Computed values

Task: estimate the DFT (r2SCAN) result for orthorhombic Fe3 Ge3 Sc2 Zr1 (space group Pnma).
Answer: bulk modulus 113 GPa

Task: estimate the DFT (r2SCAN) result for hexagonal Ni1 Si1 Y1 (space group P$\bar{6}$m2).
Answer: bulk modulus 112 GPa

When Al2 La1 (Fd-3m) is measured, the bulk modulus is 69 GPa.
Task: estimate the DFT (r2SCAN) result for orthorhombic Al2 La1 (space group Imma).
Answer: bulk modulus 64 GPa

Task: estimate the DFT (PBEsol) result for Mo4Fe4GeSi3 (space group Pmn21).
Answer: bulk modulus 258 GPa